crystal	functional	minimum adsorbate–surface O–Cu distance [angstrom]	d(C–C) in the adsorbate [angstrom]	C–O bond distance in the adsorbate [angstrom]
Cu(111) with adsorbed CH3CH(CH3)O	rev-vdW-DF2	2.02	1.52	1.45